Simulation summary

compound	system	theory	remark	initial-state Ga 1s binding-energy shift (relative to its element's mean in the defect-free film) [eV]	initial-state Ga 1s binding-energy shift (relative to the same atom without the defect) [eV]
amorphous InGaZnO4 (cooled at 3 K/ps)	Ga atom (bonded to 5 O; 3.65 Å from the defect) at interstitial H (charge +1; as a hydroxyl; nearest metals Zn at 2.4 Å, In at 2.6 Å, In at 2.7 Å, In at 2.8 Å and In at 2.8 Å)	r2SCAN	not checked against measurements; a learned potential made the glass; without the cell's charged background, about 0.2 eV higher per unit of positive charge; with the core hole its sign may differ	0.03	0.01